Calculated properties

Within r2SCAN+rVV10//rev-vdW-DF2, CCHCHC* → 2 CHC* on Ir(100) (remark: the same calculation in rev-vdW-DF2 missed its lab check) is found to have an activation barrier from the adsorbed reactant of 1.35 eV.